First-principles data

Calculations on Bi2InSbSe6 (Cm) with PBEsol+D3 yield a theoretical E_gap of 0.39 eV.
With LDA+U, we obtain for tetragonal zircon BiVO₄ a theoretical E_gap of 2.71 eV.
Calculations on ordered Sn₀.₂₅Si₀.₂₅Ge₀.₅ (I-42d) with HSE06@PBE yield a theoretical E_gap of 0.92 eV.
Calculations on ordered Si₁.₅Ge₀.₅C (0 1 0) (Cc) (5.0 Å thick layer) with HSEsol yield a theoretical E_gap of 0.00 eV.
Calculations on Eu₄Cl₅F₃ (P-43m) with DFT-PBEsol yield a theoretical E_gap of 0.60 eV.
With DFT-PBE, we obtain for the (010) surface of NbMo (Cmmm) (6.9 Å film) a theoretical E_gap of 0.00 eV.
With HSE06+D3(BJ), we obtain for Cs₂YAgF₆ (1 1 0) (Fm-3m) (13.3 Å thick layer) a theoretical E_gap of 4.51 eV.
With r²SCAN+D3(BJ), we obtain for an atomically thin sheet of ordered HfSe₁.₅S₁.₅ (Pm) (layer count 3) (remark: doubtful: so small a gap may close between the k-points) a theoretical E_gap of 0.05 eV.